DFT results

Zr3CN2 (space group P-6m2) by r²SCAN → density of states N(E) averaged over approximately EF ± 0.4 eV 0.249 states/eV per atom
TaWSi₄ (space group C2/m), neutral vacant Si site (Va(Si)) (next to 5 Si, 2 Ta and 3 W), 36-atom supercell by r²SCAN → mean radial shift ⟨Δr⟩ of the defect's first neighbours (negative if inward) -0.013 Å, maximum displacement of a host atom from its unrelaxed position 0.112 Å
TiRhCoSn (space group F4̄3m), (110) slab, 4.4 Å thick film by DFT-LDA (remark: not the ground state) → density of states N(E) averaged over approximately EF ± 0.2 eV 0.880 states/eV per atom, maximum local spin moment 0.000 μ_B
FeNi₅ (space group Cmmm), (010) slab, 5.2 Å thick film by GGA-PBEsol → average nearest-neighbor distance ⟨dNN⟩ 2.414 Å, film thickness (nucleus to nucleus) 3.346 Å, smallest interatomic separation 2.414 Å
NaBiHf₂O₆ (space group C2/m), Lu atom occupying a Hf lattice site (Lu(Hf)), 1-in-6 replacement by AK13 → total spin moment per cell 1 μ_B, maximum local spin moment 0.273 μ_B
TiPt12Sn3 (space group P4/mmm) by GGA-PBEsol → density of states N(E) averaged over approximately EF ± 0.4 eV 0.367 states/eV per atom
Sc4RuCo (space group I422), (100) surface, 9.4 Å film by r²SCAN → WF 2.54 eV
RuWO5 (space group Amm2) by GGA-PBEsol → density of states N(E) averaged over approximately EF ± 0.2 eV 0.243 states/eV per atom, G_Hill 93.43 GPa, Young's modulus (Voigt–Reuss–Hill average) 245.4 GPa, VRH Poisson's ratio 0.313, polycrystalline longitudinal sound velocity 7.116 km s⁻¹, transverse elastic wave velocity in the polycrystal 3.711 km s⁻¹
PbMn₂Br₆, 2D sheet by HSE03 → valence band maximum below the vacuum level 7.32 eV
PdAuIn₂ (space group P4/mmm) by GGA-PBEsol → density of states N(E) averaged over approximately EF ± 0.2 eV 0.261 states/eV per atom, avg. Fermi velocity vF 9.804 10⁵ m/s, G_Hill 15.90 GPa, Young's modulus (Voigt–Reuss–Hill average) 45.59 GPa, C11 128.5 GPa, C12 105.4 GPa
BaPbI (space group R3̄m), 2D sheet, thickness 1 layer by MVS → calculated band gap Eg 0.00 eV
ordered W₀.₅Mo₀.₅SSe (space group Pmc2₁) by PET-OMat-S+D3(BJ) (machine-learned potential) → bulk modulus K 56 GPa
Au4Ga3Sn3 (space group P3m1), neutral Au-on-Sn antisite (site 1 of 3), 40-atom cell, from the pure elements by HSE (remark: doubtful: it includes the strain energy of another functional's geometry) → formation energy E_f 0.21 eV
ScCo2NiC (space group P4/mmm), neutral Co-on-Ni antisite, 30-atom cell by MGGAC → density of states N(E) averaged over approximately EF ± 0.4 eV 0.630 states/eV per atom
K2PdNiH6 (space group P-3m1), Cu substituting for Ni, 1 in 6 by DFT-LDA (remark: doubtful: it includes the strain energy of another functional's geometry) → energy of substitution 0.94 eV
ordered Al₀.₅In₀.₅N (space group Cmmm) by r2SCAN+D3(BJ) → cell volume per atom 13.3 Å^3/atom
Ba2YAg3Bi4 (space group P-4m2), neutral H interstitial, 30-atom cell, from the pure elements by vdW-DF2 (remark: doubtful: it includes the strain energy of another functional's geometry) → formation energy E_f -0.48 eV
La₄GeTe₃ (space group Cmmm), Al atom occupying a Ge lattice site (Al(Ge)), 1-in-4 replacement by GGA-PBEsol → energy of substitution 1.88 eV
HfTa₃Nb₂N₆ (space group P3m1), neutral Hf-on-Ta antisite defect (Hf(Ta)) (site 3 of 3), 48-atom supercell by HISS → density of states N(E) averaged over approximately EF ± 0.4 eV 0.131 states/eV per atom
MnCoPtGa (space group F-43m) by rev-vdW-DF2 → density of states N(E) averaged over approximately EF ± 0.2 eV 0.249 states/eV per atom, avg. Fermi velocity vF 6.814 10⁵ m/s, spin polarisation near the Fermi level 71.44 %, maximum local spin moment 3.338 μ_B
La₂Au₃Cu (space group Pmm2), Ni atom occupying an Au lattice site (Ni(Au)) (next to 3 Au), 1-in-12 replacement by MACE-MPA-0 (machine-learned potential) → energy of substitution 0.92 eV
TiMoN₂ (space group P6₃/mmc), neutral vacant Mo site (Va(Mo)), 32-atom cell, μi = μi(pure element) by GGA-PBEsol → formation energy E_f 3.09 eV
BiCo₂F₉ (space group P321), Cl atom occupying a F lattice site (Cl(F)) (next to 1 Co), 1-in-27 replacement by GGA-PBEsol (remark: not the ground state) → density of states N(E) averaged over approximately EF ± 0.4 eV 0.636 states/eV per atom, spin polarisation near the Fermi level -61.45 %, total spin moment per cell 23.19 μ_B, maximum local spin moment 3.009 μ_B
CsMnO₆At (space group P312), neutral interstitial Cs (Csᵢ), 27-atom cell, μi = μi(pure element) by BEEF-vdW (remark: doubtful: it includes the strain energy of another functional's geometry) → formation energy E_f -2.09 eV